Computed values

When a Si vacancy near the SiO2/4H-SiC(1-100) interface (on the 4H-SiC side, 3.7 Å from interface 1, site with 4 C nearest neighbors) is calculated with hybrid DFT (HSE06) (remark: one site in one model; the defect moves or rebonds away from this site; this method missed its lab check), the isotropic hyperfine constant a_iso for C-13 on the atom carrying the most spin, charge state +1 is 116.1 MHz.